{"compound": "Th3TeO8 (10-1) surface", "space_group": "No. 8", "method": "r2SCAN+rVV10", "surface energy per unit area [J m⁻²]": 1.06}
{"compound": "NaSr4AuS4", "space_group": "No. 63", "method": "r2SCAN", "remark": "with spin-orbit coupling", "energy relative to the most stable decomposition products [meV atom⁻¹]": 35}
{"compound": "Ni3V2O8", "space_group": "Cmce", "system": "(110) surface", "method": "r2SCAN", "surface energy per unit area [J m⁻²]": 1.07}
{"compound": "MgCuZn (103) surface", "space_group": "No. 74", "method": "r2SCAN", "surface energy per unit area [J m⁻²]": 1.35}
{"compound": "Co15IrPt56", "space_group": "No. 8", "method": "r2SCAN", "volume per atom [Å³ per atom]": 14.6}
{"compound": "BaC2", "space_group": "P3121", "method": "r2SCAN", "volume per atom [Å³ per atom]": 23.3}
{"compound": "PdPtZnPb", "space_group": "No. 63", "method": "r2SCAN", "volume per atom [Å³ per atom]": 17.6}
{"compound": "PbHfO4 (010) surface", "space_group": "No. 65", "method": "r2SCAN+rVV10", "semilocal ionization energy [eV]": 7.74, "semilocal electron affinity χ = E_vac − EC [eV]": 6.24}
{"compound": "LiTlCuInS4", "space_group": "No. 82", "system": "neutral Cu-site vacancy, in the copper-rich limit", "method": "r2SCAN", "E_form [eV]": 1.30}
{"compound": "Sr2Ru3O8", "space_group": "C2/m", "method": "r2SCAN", "volume per atom [Å³ per atom]": 13.8}
{"compound": "Hf6Ge11 (10-1) surface", "space_group": "No. 1", "method": "r2SCAN", "surface energy per unit area [J m⁻²]": 1.46}
{"compound": "Th4Ge3", "space_group": "I-43d", "system": "(411) surface", "method": "r2SCAN", "surface energy per unit area [J m⁻²]": 1.34}
{"compound": "Cs2Ir9Al7Sb2", "space_group": "No. 129", "method": "r2SCAN+rVV10", "remark": "with spin-orbit coupling", "energy relative to the most stable decomposition products [meV atom⁻¹]": 34}
{"compound": "Cs8Pb7HgBr24 (1-10) surface", "space_group": "No. 2", "method": "r2SCAN+rVV10", "surface energy per unit area [J m⁻²]": 0.23}
{"compound": "Ba2CuTaNb2O10", "space_group": "No. 123", "method": "r2SCAN", "elastic shear modulus [GPa]": 27, "elastic modulus [GPa]": 76}
{"compound": "SiS2", "space_group": "No. 15", "method": "r2SCAN+rVV10", "energy relative to the most stable decomposition products [meV atom⁻¹]": -458}
{"compound": "K2SeS4 (001) surface", "space_group": "No. 2", "method": "r2SCAN+rVV10", "semilocal electron affinity χ = E_vac − EC [eV]": 3.51, "semilocal ionization energy [eV]": 4.76}
{"compound": "LiMg7Hg23BS32", "space_group": "Cm", "method": "HSEsol", "calculated band gap [eV]": 1.39}
{"compound": "Ag32O16N15HS8", "space_group": "P1", "method": "r2SCANh", "volume per atom [Å³ per atom]": 15.1}
{"compound": "AcBiO2Te", "space_group": "I4mm", "method": "r2SCAN+rVV10", "volume per atom [Å³ per atom]": 22.2}
{"compound": "ordered SrZr0.5Ti0.5N2", "space_group": "No. 99", "method": "HSE06", "calculated smallest valence-to-conduction band separation at the same k-point [eV]": 2.01, "calculated Eg (with SOC) [eV]": 1.97}
{"compound": "La2Al2B9", "space_group": "No. 139", "system": "element: Al", "method": "PBEsol", "surface energy of the most stable facet and termination [J m⁻²]": 1.21, "work function ϕ of the energetically favoured termination of the easiest-to-form crystal face [eV]": 3.02, "Al fraction of the lowest-energy surface in top view [%]": 77}
{"compound": "BiNiO3", "space_group": "No. 161", "system": "ion: O, by: vacancy, directions: 3", "method": "a learned potential (on structures that it relaxed and DFT didn't)", "activation energy for oxygen migration in all three dimensions by the vacancy mechanism, from a machine-learned interatomic potential [eV]": 0.71}
{"compound": "Ta3Ru", "space_group": "No. 129", "method": "r2SCAN", "magnetization M [Bohr magnetons per atom]": 0.00}
{"compound": "In32Sn7TeS32", "space_group": "No. 146", "method": "HSEsol", "calculated smallest valence-to-conduction band separation at the same k-point [eV]": 0.76, "calculated Eg (with SOC) [eV]": 0.68, "calculated density [g/cm³]": 4.94, "energy relative to the most stable decomposition products [meV atom⁻¹]": 24}
{"compound": "AgCuSnTe3 (001) surface", "space_group": "No. 11", "method": "r2SCAN+rVV10", "surface energy per unit area [J m⁻²]": 0.29}
{"compound": "Li2MgHfO4", "space_group": "No. 119", "method": "HSE06", "calculated smallest valence-to-conduction band separation at the same k-point [eV]": 5.45}
{"compound": "Zr2V2C3", "space_group": "No. 12", "method": "r2SCAN", "bulk modulus B0 [GPa]": 207}
{"compound": "Y4C7", "space_group": "No. 14", "method": "r2SCAN+rVV10", "ΔHf [eV per atom]": -0.47}
{"compound": "Nd2GeO5", "space_group": "No. 14", "method": "HSE06", "remark": "4f levels left out", "calculated band gap [eV]": 5.68}
{"compound": "In4S3Cl3", "space_group": "No. 162", "system": "S-site vacancy", "method": "the study of a defect in HSE06 (with r2SCAN+rVV10's lattice and size correction)", "donor level below the CBM (HSE06) [eV]": 1.90, "HSE06 defect acceptor level above the VBM [eV]": 2.28, "depth of the deepest S vacancy level from the nearest band edge (HSE06) [eV]": 0.58}
{"compound": "In7HfGe7BO28", "space_group": "No. 1", "method": "r2SCAN", "magnetization M [Bohr magnetons per atom]": 0.00}